| compound | space group | system | method | energy of substitution [eV] |
|---|---|---|---|---|
| rhombohedral KCd4P3 | R-3m | Zn-on-Cd substitution (3-fold site), substitution level 1/16 | HSE06 | -0.2 |